compound & system & functional & remark & result \\
\hline
bare cobalt(0001) & reaction [C5H14NSi]* + Ru(EtCp)2 → EtCp* + [C5H14NSi]Ru(EtCp)* (Ru(EtCp)2 = bis(ethylcyclopentadienyl)ruthenium) at a full inhibitor layer of (dimethylamino)trimethylsilane (bound by SiMe3(NMe2) → SiC5H14N* + ½ H2; 2.0 per nm²), less one molecule per cell,, at a gas pressure of 10 Pa, in a 1.47 nm² simulation cell & transition-state theory on r²SCAN+rVV10 & not checked against measurements; from a constrained structure, not a true saddle; with estimated vibrations & log10 of the prefactor of the reaction from the adsorbed state in s⁻¹ (250 °C) 13.1; log10 of the rate constant of the reaction from the adsorbed state in s⁻¹ (250 °C) -25.3 \\
bare tungsten(110) & reaction C2H5O* + H2O → EtOH + OH* at a full inhibitor layer of ethanol (bound by EtOH → C2H5O* + ½ H2; 6.7 per nm²), at a gas pressure of 10 Pa, in a 1.48 nm² simulation cell & transition-state theory on r²SCAN+rVV10 & this method missed its lab check on layers' densities and losses; includes a rearrangement of the surface & log10 of the prefactor of the reaction from the adsorbed state in s⁻¹ (250 °C) 12.8; log10 of the rate constant of the reaction from the adsorbed state in s⁻¹ (250 °C) 13.0 \\
bare Cu(111) & reaction Hf(NMe2)4 → Hf(NMe2)3* + NMe2* (Hf(NMe2)4 = tetrakis(dimethylamido)hafnium) at a full inhibitor layer of iodoethane (bound by EtI → C2H5* + I*; 2.7 per nm²), less one molecule per cell,, 1.48 nm² cell, gas at 10 Pa & transition-state theory on r²SCAN+rVV10 & not checked against measurements; the inhibitors move aside, over an unknown barrier; with estimated vibrations & log10 of the prefactor of the reaction from the adsorbed state in s⁻¹ (250 °C) 9.9; log10 of the rate constant of the reaction from the adsorbed state in s⁻¹ (250 °C) -1.0 \\
a-Si$_3$N$_4$ with 4.3 NH$_2$/nm² and 4.3 NH/nm² & reaction N-H* + Ru(PhEt)(Et-chd) → N-Ru(Et-chd)(PhEt·H)* (Ru(PhEt)(Et-chd) = (1-ethyl-1,4-cyclohexadiene)(ethylbenzene)ruthenium) at a full inhibitor layer of acetylacetone (enol) (bound by Hacac + NH2* → C5H7O2* + NH3; 3.4 per nm²), less one molecule per cell,, at a gas pressure of 10 Pa, in a 1.16 nm² simulation cell & transition-state theory on r²SCAN+rVV10 & not checked against measurements; a higher saddle may lie on the way; its edge-sharing tetrahedra may be unusually reactive; one patch of a glass that a learned potential made; the slab has a lower form; with estimated vibrations & log10 of the prefactor of the reaction from the adsorbed state in s⁻¹ (250 °C) 12.6; log10 of the rate constant of the reaction from the adsorbed state in s⁻¹ (250 °C) -14.5 \\
SiOCH model surface of methylated a-SiO$_2$ (2.8 Si-CH$_3$/nm², 1.4 OH/nm²) & reaction O-[C3H9Si]* + HfCl4 → O-HfCl3* + [C3H9Si]Cl at a full inhibitor layer of (dimethylamino)trimethylsilane (bound by SiMe3(NMe2) + H* → SiC3H9* + C2H7N; 0.7 per nm²), at a gas pressure of 10 Pa, in a 1.45 nm² simulation cell & transition-state theory on r²SCAN+rVV10 & not checked against measurements; one patch of a glass that a learned potential made; the slab may have a lower form; with estimated vibrations & log10 of the prefactor of the reaction from the adsorbed state in s⁻¹ (250 °C) 12.7; log10 of the rate constant of the reaction from the adsorbed state in s⁻¹ (250 °C) 0.4 \\
OH-terminated amorphous HfO$_2$ (6.7 OH nm⁻²) & reaction [C6H6N]* + Hf(MeCp)2Me(OMe) → Me* + [C6H6N]Hf(MeCp)2(OMe) (Hf(MeCp)2Me(OMe) = methoxo(methyl)bis(methylcyclopentadienyl)hafnium) at a full inhibitor layer of aniline (bound by aniline + OH* → C6H6N* + H2O; 4.2 per nm²), less one molecule per cell,, at a gas pressure of 10 Pa, in a 1.19 nm² simulation cell & transition-state theory on r²SCAN+rVV10 & not checked against measurements; one patch of a glass that a learned potential made; with estimated vibrations & log10 of the prefactor of the reaction from the adsorbed state in s⁻¹ (250 °C) 10.8; log10 of the rate constant of the reaction from the adsorbed state in s⁻¹ (250 °C) -11.8 \\
bare ruthenium(0001) & reaction [C3H7O]* + Hf(NMe2)4 → NMe2* + [C3H7O]Hf(NMe2)3 (Hf(NMe2)4 = tetrakis(dimethylamido)hafnium) at a full inhibitor layer of isopropanol (bound by iPrOH → C3H7O* + ½ H2; 3.8 per nm²), less one molecule per cell,, at a gas pressure of 10 Pa, in a 1.57 nm² simulation cell & transition-state theory on r²SCAN+rVV10 & not checked against measurements; from a constrained structure, not a true saddle; the top may be a constrained point on the way into the layer; with estimated vibrations & log10 of the prefactor of the reaction from the adsorbed state in s⁻¹ (250 °C) 13.5; log10 of the rate constant of the reaction from the adsorbed state in s⁻¹ (250 °C) 5.4 \\
TiN (100), bare & reaction [C6H13S]* + MoCl5 → Cl* + [C6H13S]MoCl4 at a full inhibitor layer of hexanethiol (bound by HexSH → C6H13S* + ½ H2; 5.6 per nm²), less one molecule per cell,, at a gas pressure of 10 Pa, in a 1.78 nm² simulation cell & transition-state theory on r²SCAN+rVV10 & not checked against measurements; from a constrained structure, not a true saddle; the adsorbed precursor is ionized, so this holds only at about one per cell; the products lie above the transition state; with estimated vibrations & log10 of the prefactor of the reaction from the adsorbed state in s⁻¹ (400 °C) 11.3; log10 of the rate constant of the reaction from the adsorbed state in s⁻¹ (400 °C) 8.3 \\
model native oxide of Cu: Cu$_2$O(100), bridging OH coverage 5.6 per nm² & reaction O-H* + HfCl4 → O-HfCl3* + HCl at a full inhibitor layer of bis(dimethylamino)dimethylsilane (bound by SiMe2(NMe2)2 + H* → SiC4H12N* + C2H7N; 1.4 per nm²), less one molecule per cell,, at a gas pressure of 10 Pa, in a 1.43 nm² simulation cell & transition-state theory on r²SCAN+rVV10 & not checked against measurements; from a constrained structure, not a true saddle; the true top may be higher; with estimated vibrations & log10 of the prefactor of the reaction from the adsorbed state in s⁻¹ (250 °C) 13.1; log10 of the reaction probability per collision (250 °C) 0.0 \\
bare molybdenum(110) & reaction Ru(tmm)(CO)3 → C7H5O3Ru* + H* (by C-H scission; Ru(tmm)(CO)3 = tricarbonyl(trimethylenemethane)ruthenium) at a full inhibitor layer of butylphosphonic acid (bound by BuPO3H2 → PC4H10O3* + ½ H2; 5.9 per nm²), less one molecule per cell,, at a gas pressure of 10 Pa, in a 1.54 nm² simulation cell & transition-state theory on r²SCAN+rVV10 & not checked against measurements; from a constrained structure, not a true saddle; the inhibitors move aside, over an unknown barrier; the reference layer relaxed to a lower form; with estimated vibrations & log10 of the prefactor of the reaction from the adsorbed state in s⁻¹ (250 °C) 10.6; log10 of the rate constant of the reaction from the adsorbed state in s⁻¹ (250 °C) -40.8 \\
a-WO$_3$ surface (4.1 OH nm⁻²) representing the native oxide of tungsten & reaction Hf(OiPr)4 → Hf(OiPr)3* + OiPr* (Hf(OiPr)4 = tetraisopropoxohafnium), at a gas pressure of 10 Pa, in a 1.46 nm² simulation cell & transition-state theory on r²SCAN+rVV10 & this method missed its lab check on sticking probabilities; one patch of a glass that a learned potential made; with estimated vibrations & log10 of the prefactor of the reaction from the adsorbed state in s⁻¹ (250 °C) 13.1; log10 of the rate constant of the reaction from the adsorbed state in s⁻¹ (250 °C) 3.5 \\